DFT results

Task: estimate the r²SCAN result for an In atom (bonded to 6 O; 3.59 Å from the defect) at an O vacancy holding one H (charge +1; as H on metal; the missing O was bonded to 4 In; nearest metals In at 1.9 Å, In at 2.2 Å, In at 2.2 Å, In at 2.7 Å and In at 3.4 Å) in In$_2$O$_3$ in the amorphous phase (remark: such values missed their lab check, which had only other elements; a learned potential made the glass; the sign means little, as η is near 1).
Answer: quadrupole coupling C_Q of ¹¹⁵In 128 MHz and field-gradient asymmetry η 0.92

Q: What does r2SCAN with semicore states give for an In atom (bonded to 6 O at 2.08 to 2.49 Å) in a-InGaO (In:Ga = 1:1) (defect-free quenched configuration #6) (remark: such values missed their lab check, which had only other elements; a learned potential made the glass)?
A: The quadrupole coupling C_Q of ¹¹⁵In is -235 MHz.

Task: estimate the r2SCAN with semicore states result for an In atom (bonded to 6 O at 2.11 to 2.29 Å) in a-InGaO (In:Ga = 1:2) (defect-free quenched configuration #7) (remark: such values missed their lab check, which had only other elements; a learned potential made the glass).
Answer: quadrupole coupling C_Q of ¹¹⁵In 120 MHz

Task: estimate the HSE06 on r2SCAN geometries result for an In atom (bonded to 6 O; to 4 O without the defect; 3.95 Å from the defect) at an O vacancy (charge 0; the missing O was bonded to 3 In; nearest metals In at 1.7 Å, In at 2.1 Å, In at 3.4 Å, In at 3.6 Å and In at 3.8 Å) in a-InZnO (In:Zn = 2:1) (remark: such values missed their lab check, which had only other elements; a learned potential made the glass; it may ionize in a larger cell).
Answer: quadrupole coupling C_Q of ¹¹⁵In 267 MHz